C_i in bcc Mo at the asymmetric Σ75 GB (3 4̄ 0)/(2 1̄1 10), 52.2°, stability rank 133 (of 140 sites, from the most stable down) by ML interatomic potential, 0.67 solute atoms per nm² of area; r²SCAN + Landauer transport (remark: this method missed its lab check on pure metals' clean boundaries); solute-induced increase in specific grain boundary resistance: 0.021 fΩ m²; AR: 0.965 fΩ m²; mean electron reflectivity seen from the (3 4̄ 0) grain: 53.6 %; mean electron reflectivity seen from the (2 1̄1 10) grain: 52.8 %; area-normalized Landauer conductance: 0.5511 ×10¹⁵ S/m²
Al at the Σ7 (21-30)[0001] symmetric tilt grain boundary in hcp Ru, substituting for Ru, 1.64 solute atoms per nm²; r²SCAN + Landauer transport (remark: this method missed its lab check on pure metals' clean boundaries; may not be converged); solute-induced increase in specific grain boundary resistance: 0.127 fΩ m²; AR: 0.702 fΩ m²; average electron reflection coefficient: 50.7 %; area-normalized Landauer conductance: 0.7225 ×10¹⁵ S/m²
Ag in fcc Cu (at the Σ3 (112)[11̄0] STGB), replacing Cu, 6.39 solute atoms per nm²; r²SCAN + Landauer transport (remark: this method missed its lab check on pure metals' clean boundaries; the solute changed the boundary's structure; may not be converged); solute-induced increase in specific grain boundary resistance: 0.058 fΩ m²; AR: 0.163 fΩ m²; average electron reflection coefficient: 15.5 %; area-normalized Landauer conductance: 0.9523 ×10¹⁵ S/m²